Calculated properties

HfZrO4 (space group Pc), Y on Hf's site next to interstitial H, polar orthorhombic phase, Hf and Zr in alternate (001) planes, charge +1, spin 1/2, about C1 symmetry, nucleus: H with 1 O at 0.97 Å, 1 Hf at 2.42 Å, 1 Zr at 2.42 Å and 1 Y at 2.74 Å, part of the defect, 2.97 Å from the atom with the most spin | DD-PBE0 on HSE06 geometries | ¹H Fermi contact coupling: -0.04 MHz | ¹H dipolar hyperfine coupling T (A∥ = a_iso + 2T): 2.41 MHz | Voronoi spin population of the atom: -0.002 electrons
amorphous multicomponent oxide with In, Ga and Zn cations in a mole ratio of 10:1:1, Ga atom (neighbours O at 1.87, 1.91 and 1.93 Å; H at 1.55 Å; nearest metal In at 3.04 Å; 1.55 Å from the defect) at an O vacancy holding one H (charge -1; as H on metal; the missing O was bonded to 2 In and 1 Ga; nearest metals In at 1.6 Å, In at 2.1 Å, Ga at 2.4 Å, Zn at 3.6 Å and In at 3.9 Å) | r2SCAN meta-GGA (remark: not checked against measurements; a learned potential made the glass; it may ionize in a larger cell; metals trap two of the electrons, and in HSE06 such forms are almost never as stable as charge +1; without the cell's charged background, about 0.2 eV higher per unit of positive charge; with the core hole its sign may differ) | Ga 1s BE shift (initial state only) vs. mean Ga BE of the defect-free film: 0.48 eV | ΔEB(Ga 1s, initial state) with respect to the same site in the defect-free cell: 0.09 eV
reaction Sc(Me-amd)Cp2* → Sc(Me-amd)(Cp)* + (Cp)* on Al/Sc-terminated Al3Sc(111) precovered with 2.5 CH3CH(CH2)CH3 per nm², 2.03 nm² cell, Me-amd: N,N'-dimethylacetamidinate | RPBE//rev-vdW-DF2 (remark: the barrier may be far too high, as the path may not begin at the reactant's lowest pose; the barrier may be far too high, as the top wasn't joined to the reactant; no saddle, as the path falls straight to the products; the reactant is unbound in this method, so this means little) | barrier along the proposed path, relative to the adsorbed reactant: 1.89 eV
reaction Zr(N(CH3)2)3(Cp)* → Zr(N(CH3)2)3* + (Cp)* on Si-terminated ZrSi2(021) (axes c < a < b) | r²SCAN+rVV10//rev-vdW-DF2 (remark: this method puts whole depositions too far uphill) | reaction energy relative to isolated adsorbed species, without coadsorbate interactions: -0.66 eV
Ti (space group P63/mmc), Ir migration by the interstitial mechanism | r2SCAN meta-GGA (remark: not checked against measurements) | solution energy at the highest saddle point, relative to bulk Ir: 0.50 eV
gaseous InAsC12H28 in the saturated vapor over solid In2(C8H18As)2(Et)4 (C8H18As has SMILES CC(C)(C)[As-]C(C)(C)C), crystalline molecular solid, P2/c symmetry, primitive-cell Z = 2 | PBE0-D4//rev-vdW-DF2 (remark: the same calculation in rev-vdW-DF2 missed its lab check on differences between like compounds; melting and decomposition are ignored; this method overstates metal-organics' vapor pressures, on average over tenfold) | mole fraction at the temperature giving a vapor pressure of 1 Torr: 2.1e-05
chlorinated (-111)-oriented slab of monoclinic HfO2 with 9.2 × 10¹⁴ chlorine atoms per cm², reaction Hf(NH2)2* + 2 Cl* → Hf vacancy + HfCl2(NH2)2(g) at a top Hf atom (originally bonded to 4 O and 3 Cl), 1.31 nm² surface cell | ωB97M-V//r²SCAN+rVV10 (remark: not checked against measurements; includes the strain of a crowded layer; may include a rearrangement of the surface) | desorption energy (E_des) of the etch product: 3.27 eV
amorphous WO3, reaction W-O + HCl → W-Cl + H-O of one molecule with one W-O bond, at one 1.81 Å bond picked as typical, with the attacked W bonded to 4 O, and the leaving O to 2 W at an angle of 124° to the bond | transition-state theory on r²SCAN+rVV10 (remark: not checked against measurements; a learned potential made the glass; its cells are open ones, with large voids; the attacked bond doesn't fully break; no tunnelling or back reaction) | log10 of the frequency factor in s⁻¹ at 25 °C, zero-point term included: 12.7 | log10 of the frequency factor in s⁻¹ at 400 °C, zero-point term included: 12.2 | log10 of the frequency factor in s⁻¹ at 900 °C, zero-point term included: 12.0